First-principles data

Calculations on the reaction SiH2Cl* → SiHCl* + H* (decomposition of an adsorbed fragment; the group's H moves to a surface Si atom that is two bonds from its site, and its Si atom bonds to a surface Si atom that is bonded to its site) at two neighbouring rebonded atoms at a step's foot (Si-SiH2Cl and Si-Cl) on otherwise adsorbate-free Si(001)-(2×1) slab containing rebonded SB steps (slab model with a 4.73 nm² lateral cell) with r2SCAN+rVV10 (remark: this method missed its lab check on barriers; a bare dimer is flat rather than buckled in some state; the steps were kept buckled, though a level form with spins is lower in some methods) yield an activation barrier of 0.72 eV, a reverse barrier of 1.40 eV and an overall barrier (largest rise from any state to a later one) of 0.72 eV.
Calculations on the reaction MoF6 → MoF6* (between the inhibitors) at a full inhibitor layer of aniline (bound by aniline → C6H6N* + ½ H2; 4.5 per nm²), less one molecule per cell, on bare TiN(100) (1.78 nm² cell) with rev-vdW-DF2//r2SCAN+rVV10 (remark: not checked against measurements; the adsorbed precursor is ionized, so this holds only at about one per cell; the top may be a constrained point on the way into the layer) yield an activation barrier (from the adsorbed state) of 0.06 eV.
With r2SCAN+rVV10, we obtain for the etch step *Al + *OH + HCl(g) → *Al-Cl + H2O(g) (HCl turning OH into H2O; once the site has reacted with 1 HCl) on bare α-Al2O3(0001) (1.37 nm² cell) (remark: not checked against measurements; a barrierless path may exist; the barrier may be largely the molecule's release from another site) an activation barrier (from the adsorbed state) of 0.61 eV, a transition-state energy (relative to the separated reactants) of -0.31 eV, a reverse barrier (from the adsorbed products) of 0.61 eV and an overall barrier (largest rise from any state to a later one, desorption included) of 1.58 eV.
Calculations on the ligand transfer F* + GaCl3 → Cl* + GaFCl2, which hands Cl to a top Zr atom (originally bonded to 5 F and 3 O) on fluorinated (-111) facet of m-ZrO2 carrying 18.0 F per square nanometre (periodic surface cell, 1.33 nm² in area) with ωB97M-V//r2SCAN+rVV10 (remark: r2SCAN+rVV10 missed its lab check on barriers; a higher saddle may lie on the way; a lower path may exist; other bonds change too; the barrier may be largely the molecule's release from another site; the starting site has a lower form; the surface is metastable, as it has a lower form) yield an activation barrier (from the adsorbed state) of 0.73 eV, a transition-state energy (relative to the separated reactants) of -0.29 eV, a reverse barrier (from the adsorbed products) of 0.31 eV and an overall barrier (largest rise from any state to a later one, desorption included) of 1.79 eV.
With r2SCAN+rVV10, we obtain for the reaction AsH3(g) → AsH2* + H* (dissociative adsorption) at two bonded surface atoms (bare Ge and bare Ge) on hydrogen-passivated silicon (110) surface outside the reaction site (slab model with a 1.25 nm² lateral cell) (remark: this method missed its lab check on barriers) an activation barrier (from the adsorbed state) of 0.61 eV, a transition-state energy (relative to the separated reactants) of -0.07 eV and a reverse barrier of 1.85 eV.
With ωB97M-V//r2SCAN+rVV10 with a CCSD(T) cluster correction, we obtain for the reaction H(g) + F* → HF(g) (abstraction by a radical) at a surface C atom at a step's edge on 4H-SiC(0001) with bilayer-height steps and H termination away from the reaction site (with an H-terminated C neighbour, 2.62 nm² supercell) (remark: r2SCAN+rVV10 missed its lab check on barriers; a barrierless path may exist) an activation barrier (from the adsorbed state) of 0.80 eV, a transition-state energy (relative to the separated reactants) of 0.82 eV, a reverse barrier (from the adsorbed products) of 2.81 eV and an overall barrier (largest rise from any state to a later one, desorption included) of 0.82 eV.
Calculations on the reaction O-H* + Hf(MeCp)2Me2 → O-Hf(MeCp)Me2* + MeCpH (Hf(MeCp)2Me2 = dimethylbis(methylcyclopentadienyl)hafnium) on amorphous SiO2 with a methylated surface, used as a model of SiOCH, having 2.8 Si-CH3 and 1.4 OH per square nanometer (1.45 nm² of surface per supercell) with r2SCAN+rVV10 (remark: this method missed its lab check on barriers; one patch of a glass that a learned potential made; the slab may have a lower form) yield an activation barrier (from the adsorbed state) of 1.28 eV and a transition-state energy (relative to the separated reactants) of 0.47 eV.
Calculations on the reaction OH* + aniline → NHPh* + H2O (surface group's replacement) on OH-terminated β-Ga2O3(010) with 5.8 terminal OH/nm² plus 5.8 bridging OH/nm² (slab model with a 1.37 nm² lateral cell) with HSE06-D3(BJ)//r2SCAN+rVV10 (remark: not checked against measurements; a higher saddle may lie on the way; the barrier may be largely the molecule's release from another site) yield an activation barrier (from the adsorbed state) of 1.01 eV, a transition-state energy (relative to the separated reactants) of -0.30 eV, a reverse barrier (from the adsorbed products) of 0.09 eV and an overall barrier (largest rise from any state to a later one, desorption included) of 1.39 eV.
Calculations on the ligand transfer F* + AlH(CH3)2 → H* + AlF(CH3)2, which hands H to the added Al atom (originally bonded to 5 F) on α-AlF3(01-12) with one extra AlF3 formula unit (periodic surface cell, 1.92 nm² in area) with r2SCAN+rVV10 (remark: this method missed its lab check on barriers; a lower path may exist; no saddle was found; the barrier may be largely the molecule's release from another site) yield an activation barrier (from the adsorbed state) of 2.30 eV.
Calculations on the reaction MoO2Cl* → MoO2* + Cl* (further dissociation; following MoO2Cl2 → MoO2Cl* + Cl*; the grafted Mo is bonded to two O of the surface) on bare anatase TiO2 (101) slab (slab model with a 1.16 nm² lateral cell) with rev-vdW-DF2//r2SCAN+rVV10 (remark: not checked against measurements) yield an activation barrier of 0.98 eV and a reverse barrier of 0.90 eV.
Calculations on the reaction Cl* + H* → HCl(g) (recombinative desorption) at the two atoms of one dimer (Ge-Cl and Ge-H) on otherwise Cl-covered Ge(001)-2×1 (2.56 nm² cell) with r2SCAN+rVV10 (remark: this method missed its lab check on barriers) yield an activation barrier of 1.60 eV, a reverse barrier (from the adsorbed products) of 0.13 eV and an overall barrier (largest rise from any state to a later one, desorption included) of 1.97 eV.
Calculations on the reaction N-H* + butanal → N-(butanal·H)* on amorphous Si3N4 with 4.3 NH2 and 4.3 NH per nm² (1.16 nm² cell) with HSE06-D3(BJ)//r2SCAN+rVV10 (remark: r2SCAN+rVV10 missed its lab check on barriers; its edge-sharing tetrahedra may be unusually reactive; one patch of a glass that a learned potential made; the slab has a lower form) yield an activation barrier (from the adsorbed state) of 0.77 eV and a transition-state energy (relative to the separated reactants) of 0.04 eV.
With HSE06-D3(BJ)//r2SCAN+rVV10, we obtain for the reaction MoOF5* + H2 → MoHF5(OH)* on a-HfO2 slab with 6.7 OH per nm² following the reaction MoF6 → MoF5(ads) + F(ads) (one O migrates from the surface onto Mo during relaxation of the product) (1.19 nm² of surface per supercell) (remark: not checked against measurements; one patch of a glass that a learned potential made; the precursor's own reaction is doubtful) an activation barrier (from the adsorbed state) of 2.18 eV, a transition-state energy (relative to the separated reactants) of 2.12 eV and a reaction energy (from the separated reactants to the adsorbed products) of 0.98 eV.
Calculations on the reaction Si-Si + H2O → Si-OH + H-Si of one molecule with one Si-Si bond in amorphous Si:H at 10 at.% H concentration (cell composition H12Si108) (at one 2.45 Å bond picked for a low transition state, with the attacked Si bonded to 1 H and 3 Si, and the leaving Si to 4 Si at angles of 109°, 119° and 122° to the bond) with r2SCAN on r2SCAN+rVV10 geometries (remark: barely checked against measurements; a learned potential made the glass; probably about 0.2 eV too low, to judge by coupled cluster on molecules) yield an activation barrier (from the molecule's lowest state beside the bond) of 1.09 eV.
Calculations on the reaction NH3(g) → NH2* + H* (dissociative adsorption; NH2 goes to the Al atom and H to the N atom) at two bonded surface atoms (bare Al and bare N) on clean (10-10)-oriented GaN surface (slab model with a 1.32 nm² lateral cell) with ωB97M-V//r2SCAN+rVV10 (remark: r2SCAN+rVV10 missed its lab check on barriers) yield an activation barrier (from the adsorbed state) of 0.90 eV and a transition-state energy (relative to the separated reactants) of -1.05 eV.
Calculations on the reaction Zn (adatom) + Ga (top layer) → Zn (top layer) + Ga (adatom) (an adatom's exchange into the top layer) on clean (10-10)-oriented GaN surface (slab model with a 1.32 nm² lateral cell) with rev-vdW-DF2//r2SCAN+rVV10 (remark: not checked against measurements) yield an activation barrier of 1.23 eV and a reverse barrier of 1.39 eV.